Task: estimate the HSE06 on r2SCAN geometries result for an O atom (bonded to 1 In and 2 Ga; 3.34 Å from the defect) at an O vacancy (charge 0; the missing O was bonded to 1 In, 1 Ga and 2 Zn; nearest metals Zn at 2.1 Å, Ga at 2.2 Å, In at 2.3 Å, Zn at 2.4 Å and Zn at 3.0 Å) in low-density a-InGaZnO₄ (ρ = 4.75 g/cm³) (remark: such values missed their lab check; a learned potential made the glass).
Answer: ¹⁷O quadrupole coupling constant (C_Q) 6.33 MHz